Calculated properties

Ti6PtAg (Pm-3, #200); PET-OMAD-S (machine-learned potential); compression modulus 135 GPa
Ga7AlN4P4 (P3m1); PET-OMat-S (machine-learned potential); compression modulus 101 GPa
MgNb2Rh3 (P4/mmm, #123); PET-OMat-S (machine-learned potential); compression modulus 158 GPa
CaIn4Sb2 (C2/m, #12); PET-MAD-S 1.6 (machine-learned potential); compression modulus 36 GPa
cubic dicalcium stannide (Fm-3m, #225); DFT (PBEsol); compression modulus 33 GPa
Yb4AgPt3Sb4 (P-43m); DFT (PBEsol); compression modulus 87 GPa
LiHfPtIn (F-43m, #216); PET-OMAD-S (machine-learned potential); compression modulus 134 GPa
SrScAl2 (Amm2, #38); HSE06 hybrid DFT; compression modulus 42 GPa
ZrAuZnSn (Pmmm, #47); PET-OMat-S (machine-learned potential); compression modulus 98 GPa
ordered LaIn0.5Al0.5 (Fm-3m, #225); DFT (PBEsol); compression modulus 55 GPa
ordered ScAl0.5Ga0.5 (P4/mmm, #123); SG4; compression modulus 81 GPa
Sc5Al2N7 (R-3m); PET-OMAD-S (machine-learned potential); compression modulus 219 GPa
ordered AlP0.75As0.25 (I-42m, #121); GFN1-xTB (tight binding); compression modulus 69 GPa
ordered Ga0.5Al0.5Sb (I-42d, #122); DFT (PBEsol); compression modulus 53 GPa
W2RuAl3 (P63/mmc); MACE-MPA-0 (machine-learned potential); compression modulus 228 GPa
Mg4SnTe5 (I4/mmm); MACE-MPA-0 (machine-learned potential); compression modulus 39 GPa